Computed values

With DFT (PBEsol), we obtain for MnPV in P4/nmm (+3% biaxial strain parallel to (110)) (remark: doubtful) a density of states within about 0.2 eV of the Fermi level of 0.837 states/eV per atom, a spin polarisation near the Fermi level of -24.85 % and a largest spin moment on one atom of 1.624 μB.
With r2SCAN meta-GGA, we obtain for ZrNbO4 in R-3m a density of states within about 0.2 eV of the Fermi level of 0.923 states/eV per atom.
Calculations on C2CrTi in P4/mmm (at the lattice parameters of TiNbC2) with DFT-LDA yield a density of states within about 0.2 eV of the Fermi level of 0.845 states/eV per atom, a mean Fermi velocity of 2.251 10⁵ m/s, a spin polarisation near the Fermi level of 51.64 % and a largest spin moment on one atom of 1.401 μB.
Calculations on N2SnZn in P-6m2 with DFT-LDA yield a density of states within about 0.2 eV of the Fermi level of 0.267 states/eV per atom and a mean Fermi velocity of 3.123 10⁵ m/s.